r²SCAN+SOC run on SrMgZn2 (R-3m, #166), at the lattice parameters of SrMgCu2 finished: electronic DOS in a window of about ±0.2 eV centered on the Fermi energy = 0.528 states/eV per atom, ⟨v_F⟩ = 5.706 10⁵ m/s
r²SCAN+SOC run on LaMgZn2 (Amm2, #38) finished: electronic DOS in a window of about ±0.2 eV centered on the Fermi energy = 0.489 states/eV per atom, ⟨v_F⟩ = 3.926 10⁵ m/s